DFT results

- w-aluminum nitride, lithium at an interstitial site, charge state +1: GGA-PBEsol distance from Li to N (the 4th to 6th nearest N) 2.43 Å, stretching force constant between Li and N (the 4th to 6th nearest N) -1.2 eV/Å²
- monoclinic hafnia, magnesium substituting for hafnium, charge -1, spin 1/2, about C1 symmetry, nucleus: O with 2 Hf at 1.98 to 2.00 Å and 1 Mg at 2.13 Å, 2.77 Å from the atom with the most spin: HSE (remark: this charge is never the stable one) net p spin on the atom (in its PAW sphere) 0.019 electrons
- gas-phase abstraction from SnCl₂ by SiH₃ to form SnCl and SiH₃Cl: ωB97M-V//ωB97X-D3(BJ) reaction enthalpy at 298 K -65.6 kJ/mol, Gibbs energy of reaction at 100 °C and 1 bar -59.1 kJ/mol, Gibbs energy of reaction at 200 °C and 1 bar -57.3 kJ/mol, Gibbs energy of reaction at 300 °C and 1 bar -55.4 kJ/mol, Gibbs energy of reaction at 400 °C and 1 bar -53.6 kJ/mol
- HfSiO4 (I41/amd), Sn on Hf's site, charge -2, atom: Sn with 8 O at 2.31 to 2.51 Å, part of the defect: r²SCAN Bader charge of Sn (ground state) 1.61 e
- O-site N dopant in low-density a-InGaZnO₄ (5.24 g/cc), O site with d(O–Ga) = 1.91 Å, d(O–Zn) = 1.95 Å, d(O–In) = 2.17 Å in the defect-free cell: DD-PBE0 (remark: a learned potential made the glass; not checked against measurements, and a related check on crystals missed; a single hole may be bound too weakly; one site in one model) effective correlation energy U 0.79 eV
- the reaction CHCHCHCHCHCH* → CHCHCHCH* + C2H2* on Mo(110): r2SCAN+rVV10//rev-vdW-DF2 (remark: not checked against measurements) reaction energy (each species adsorbed separately) -1.14 eV
- a free-standing (001) film of 6 cation layers cut from polar orthorhombic (Pca21) Hf0.5Zr0.5O2, polar axis c, Hf and Zr in alternate planes, 1×2 cell, with 3 × (OH⁻ added on the positive face and H⁺ added on the negative face) per 53 Å² cell: r2SCAN on r2SCAN+rVV10 geometries (remark: not checked against measurements; sensitive to the arrangement of H) vacuum level at the polarization's positive face minus that at its negative face 0.65 eV
- dissociation of SiClI₂* into SiClI* and I* on the Si-terminated TiSi(210) surface (lattice parameters b < c < a): rev-vdW-DF2 (remark: this method missed its lab check; no saddle, as the path falls straight to the products; the top lies below the separated reactants or products) energy of the proposed path's top above the adsorbed reactant -0.09 eV